DFT results

With HSE06 hybrid DFT, we obtain for MnLa16O16Se3S8 (Fmm2) a calculated bandgap energy of 2.24 eV.
Calculations on the (001) Lu2Se3 surface (Fddd) with r2SCAN meta-GGA yield a specific surface energy of 0.54 J/m^2.
Calculations on YNi4Al (Cmmm) with r2SCAN meta-GGA yield a volume of 13.8 Å³ per atom.
With r2SCAN+rVV10, we obtain for Ho4Se3 (R-3m) a volume of 24.6 Å³ per atom.
When MnSb (P63/mmc) is measured, the density is 6.9 g/cm³ (hexagonal, 298 K). Calculations on NiAs-type MnSb with r2SCAN meta-GGA yield a crystallographic density Dx of 6.77 g/cm3, a signed distance to the hull of all other phases (positive above) of -36 meV per atom, a cohesion energy of 3.11 eV atom⁻¹ and a Fermi-level density of states of 0.41 per eV per atom.
Calculations on ZrCu4Te4 (I-42m) with r2SCAN meta-GGA yield a magnetic moment per atom of 0.00 Bohr magnetons per atom.
With the study of doping limits (r2SCAN, against HSE06's band edges), we obtain for InHgPSe (Pmn21) a p-type pinning energy relative to the VBM of 0.91 eV, a depth of the n-type pinning level below the bottom of the conduction band of -0.42 eV and a lower of the n-type and p-type doping limits of -0.42 eV.
Calculations on ZnCd3Te4 (I-42m) with r2SCAN+rVV10 yield a compression modulus of 45 GPa.
Calculations on a neutral Cd monovacancy (V_Cd) in CdMg3Te4 (P-4m2) with r2SCAN+rVV10 yield a vacancy-induced Δμ_tot of 0.00 μB.
Calculations on RhZrSi (Pnma) with r2SCAN meta-GGA yield a magnetic moment per atom of 0.00 Bohr magnetons per atom.
With the study of doping limits (r2SCAN, against HSE06's band edges), we obtain for BaSiN2 (Cmce) a depth of the n-type pinning level below the bottom of the conduction band of 0.64 eV and a p-type pinning energy relative to the VBM of 0.11 eV.
With B3LYP, we obtain for Sn3InCu8S12 (P1) a calculated bandgap energy of 0.00 eV.
Calculations on AlLaBaO4 (P212121) with r2SCAN meta-GGA yield a crystallographic density Dx of 5.83 g/cm3, a signed distance to the hull of all other phases (positive above) of -12 meV per atom and a cohesion energy of 6.40 eV atom⁻¹.
With r2SCAN meta-GGA, we obtain for a neutral O monovacancy (V_O) in monoclinic WCdSr2O6 a vacancy-induced Δμ_tot of 0.00 μB.
Calculations on Pd13Se2 (P-1) with r2SCAN meta-GGA yield a magnetic moment per atom of 0.00 Bohr magnetons per atom.
Calculations on Al5Ag (P-3m1) with r2SCAN meta-GGA yield a volume of 16.1 Å³ per atom.